Calculated properties

orthorhombic KRbS (No. 62), V$_{Rb}$ defect by r2SCAN+rVV10 with HSE06 band edges (remark: further charges may be stable) -> number of unpaired electrons in the 0 charge state 1, number of unpaired electrons in the -1 charge state 0.00
monoclinic F$_{12}$RaSb$_{2}$ (No. 5) by r2SCAN+rVV10 -> energy cost of exfoliation per unit area (ΔE$_{exf}$) 10.6 meV/Å², per-atom exfoliation energy 17 meV atom⁻¹, ionisation energy I of the free-standing layer 11.27 eV